DFT results

The (110) surface of PdRhScMg (F-43m) (11.2 Å film) was studied in r²SCAN+SOC, where its E_surf equals 1.48 J/m^2.

The (11-20) surface of PtNiO3 (R-3) (10.3 Å film) was studied in DFT (PBEsol) (remark: not the ground state; doubtful), where its E_surf equals 1.46 J/m^2.

The (001) surface of TiMo6 (Fmmm) (15.4 Å film) was studied in DFT (PBEsol), where its E_surf equals 3.16 J/m^2.

The (110) surface of PtMgAs (F-43m) (12.8 Å film) was studied in DFT (PBEsol), where its E_surf equals 0.96 J/m^2.

Within r²SCAN+SOC, the (11-20) surface of ordered ScTe0.5S0.5 (P6_3/mmc) (5.7 Å film) (remark: doubtful: it includes the strain energy of another functional's geometry) is found to have an E_surf of 0.89 J/m^2.

The (10-11) surface of Zr5C4 (R-3m) (5.7 Å film) was studied in PET-OMAD-S (machine-learned potential), where its E_surf equals 3.01 J/m^2.

The (110) surface of ZnPt2Si2 (C2/m) (4.1 Å film) was studied in hybrid DFT (HSE06) (remark: doubtful: it includes the strain energy of another functional's geometry), where its E_surf equals 1.42 J/m^2.

Within hybrid DFT (HSE06), the (11-20) surface of ScLaO3 (P-6m2) (11.9 Å film) is found to have an E_surf of 1.70 J/m^2.

Within PET-OMAD-S (machine-learned potential), the (11-20) surface of HfSi2 (P6_222) (10.6 Å film) is found to have an E_surf of 1.81 J/m^2.

Within r²SCAN+SOC, the (010) surface of Sb2Se3 (P2_1/m) (8.0 Å film) (remark: doubtful: it includes the strain energy of another functional's geometry) is found to have an E_surf of 0.12 J/m^2.

The (11-20) surface of MoVC (P3m1) (7.4 Å film) was studied in DFT-LDA (remark: doubtful: it includes the strain energy of another functional's geometry), where its E_surf equals 3.80 J/m^2.

The (10-10) surface of Bi2BaLi4 (R-3m) (5.6 Å film) was studied in r²SCAN+D3(BJ) (remark: doubtful: the cells may differ in a second way, such as a distortion that only some of them made, so their differences needn't come from the stated change), where its E_surf equals 0.70 J/m^2.

Within DFT (r2SCAN), the (010) surface of Cd2Cs2SPo2 (C2/m) (4.7 Å film) is found to have an E_surf of 0.28 J/m^2.

The (100) surface of ZrAuCu (I4mm) (6.8 Å film) was studied in DFT (PBEsol), where its E_surf equals 2.04 J/m^2.

The (010) surface of Zr4Co (Ibam) (12.6 Å film) was studied in hybrid DFT (HSE06) (remark: doubtful: it includes the strain energy of another functional's geometry), where its E_surf equals 1.60 J/m^2.

The (100) surface of MgIrZn2 (I4/mmm) (5.7 Å film) was studied in hybrid DFT (HSE06) (remark: doubtful: it includes the strain energy of another functional's geometry), where its E_surf equals 1.54 J/m^2.

Within DFT (r2SCAN), the (110) surface of CuPd2Mg (Fm-3m) (8.6 Å film) is found to have an E_surf of 1.40 J/m^2.

Within HISS, the (010) surface of ordered In0.6Ga0.4As0.2Sb0.8 (Cm) (8.9 Å film) (remark: doubtful: it includes the strain energy of another functional's geometry) is found to have an E_surf of 0.52 J/m^2.

The (10-11) surface of Ta5Nb2Co6 (R-3m) (4.2 Å film) was studied in hybrid DFT (HSE06) (remark: doubtful: it includes the strain energy of another functional's geometry), where its E_surf equals 2.30 J/m^2.

The (100) surface of Ti3MoIr2 (Cmmm) (4.4 Å film) was studied in PET-OMat-S (machine-learned potential), where its E_surf equals 2.25 J/m^2.

Within r²SCAN+D3(BJ), the (11-20) surface of Cu2SrSe2 (P-3m1) (8.2 Å film) is found to have an E_surf of 0.64 J/m^2.

The (100) surface of MoV2B4 (Immm) (7.5 Å film) was studied in OFR2 (remark: doubtful: it includes the strain energy of another functional's geometry), where its E_surf equals 3.46 J/m^2.

The (11-20) surface of CrLiSe2 (R-3m) (14.6 Å film) was studied in DFT (PBEsol), where its E_surf equals 0.87 J/m^2.

The (11-20) surface of CuRh3 (P-6m2) (5.3 Å film) was studied in DFT (PBEsol), where its E_surf equals 2.67 J/m^2.

Within DFT (PBEsol), the (001) surface of CrSbS3 (Pnma) (18.8 Å film) is found to have an E_surf of 0.21 J/m^2.

The (001) surface of Ag4BaSb2 (P4_2/mnm) (11.2 Å film) was studied in DFT (PBEsol), where its E_surf equals 0.72 J/m^2.

Within DFT (r2SCAN), the (010) surface of AgCuO2 (P21/c) (6.5 Å film) is found to have an E_surf of 1.40 J/m^2.

Within PET-OMat-S (machine-learned potential), the (10-10) surface of Al4NiCo2Rh (R-3m) (4.7 Å film) is found to have an E_surf of 2.13 J/m^2.

The (100) surface of SrCaSb (I4/mmm) (7.2 Å film) was studied in MACE-MPA-0 (machine-learned potential), where its E_surf equals 0.57 J/m^2.

The (100) surface of HfSbTe (Immm) (5.8 Å film) was studied in TM (remark: doubtful: it includes the strain energy of another functional's geometry), where its E_surf equals 1.18 J/m^2.

Within DFT (PBEsol), the (010) surface of La5NS4 (R-3m) (7.9 Å film) is found to have an E_surf of 1.11 J/m^2.

The (11-20) surface of AuAgK2Te2 (P-6m2) (9.4 Å film) was studied in WC (remark: doubtful: it includes the strain energy of another functional's geometry), where its E_surf equals 0.42 J/m^2.